Computed values

triclinic Mg2Zn4Ga3 [P-1, triclinic] by r²SCAN => C11 130 GPa, C12 42.4 GPa, C13 41.3 GPa, C22 92.6 GPa, C23 60.9 GPa, C33 106 GPa
orthorhombic Ba3Ag3In8 [Immm, orthorhombic] by r²SCAN => wavelength of the reflectance dip 550 nm, reflectance at the local minimum of the reflection spectrum 57 %
tetragonal Ni3Cu [I4/mmm, tetragonal] by r²SCAN (remark: metallic, and in good metals electrons carry most of the heat) => K/μ 2.34, longitudinal wave velocity 5.89 km s⁻¹, transverse wave speed cT 3.07 km s⁻¹, average sound velocity 3.44 km s⁻¹, θ_Debye 464 K, minimal lattice thermal conductivity (k_min) 1.4 W/mK
orthorhombic CsAgFeF6 [Pnma, orthorhombic] by r²SCAN+U => average Bader volume per Cs atom 36.3 Å^3, average Bader volume per Ag atom 14.8 Å^3, average Bader volume per Fe atom 7.2 Å^3, average Bader volume per F atom 14.8 Å^3